Computed values

| Crystal | Space group | Case | Theory | Remark | Result |
|---|---|---|---|---|---|
| F_i in a-In-Ga-Zn-O (In:Ga:Zn = 4:2:3) | - | charge state -1, F⁻ ion bound to Zn (2.00 Å), In (2.24 Å) and In (2.25 Å) | r²SCAN | a learned potential made the glass | largest harmonic vibrational wavenumber with only the defect atoms free to move 395 cm-1; Bader charge of that F -0.79 e |
| V_O near the interface of orthorhombic Hf0.5Zr0.5O2 with its (100) face on amorphous SiO2 | - | 5.0 Å into the amorphous SiO2 from interface 1, total charge 0, reaction: Si-Si + H2O → Si-OH + H-Si | r2SCAN + harmonic transition-state theory | one path at one site in one model; may include a change elsewhere in the stack; the start differs between HSE06 and r2SCAN; only H's modes are counted, with one too many at the saddle; no tunnelling; not checked against measurements | kf,H/kf,D at 125 °C 1.7; kf,H/kf,D at 400 °C 1.4 |
| pristine TiN (100) facet | - | Mo atom (bonded to 2 O and 2 Cl, and to N of the surface) of intact adsorbed MoO2Cl2, θ = 0.86 nm⁻² | r2SCAN ΔSCF on r2SCAN+rVV10 geometries | its lab check passed, but had no case like this; its calibration, in a metal, may not carry over; less sure for a transition metal in a compound | EB(Mo 3d5/2) (EF = 0, calibrated to one experimental line) 229.16 eV |
| SiH3OCH(CH2N(CH3)2)(CH3)* → SiH2OCH(CH2N(CH3)2)(CH3)* + H* on the Ni/Si-terminated NiSi(111) surface | - | - | r2SCAN+rVV10//rev-vdW-DF2 | the same calculation in rev-vdW-DF2 missed its lab check; the saddle has no imaginary mode on a rigid slab; it probably has a faster way to split; DFT didn't follow the whole path | intrinsic activation energy of the surface step, from the adsorbed reactant 0.96 eV; energy of the activated complex relative to the reactant in the gas phase -0.34 eV |
| rutile SnO2 | P4_2/mnm | substitutional Al on the Sn site (Al_Sn), spin-1 center in the +1 charge state, symmetry close to C1 | r2SCAN on HSE06 geometries | - | total spin-up minus spin-down population of the Al atoms -0.01 electrons; total spin-up minus spin-down population of the O atoms 2.06 electrons; total spin-up minus spin-down population of the Sn atoms -0.04 electrons |
| 3C-SiC | F-43m | interstitial Li, charge +1 | r²SCAN | - | Li self-force constant (same in all directions) 14.7 eV/Å² |
| wurtzite GaN | P6_3mc | substitutional Sc on the Ga site complexed with a H interstitial defect (Sc_Ga–H_i), Cs geometry, charge q = +1 | RPBE at r2SCAN's lattice | - | H–N bond length at the defect 1.030 Å; d(H···N) from the defect H to the closest acceptor it faces 2.218 Å |
| GaCl⁻ + O dissociation channel of isolated GaOCl⁻ | - | - | ωB97M-V//ωB97X-D3(BJ) | not checked against measurements | dissociation energy at 0 K 4.54 eV |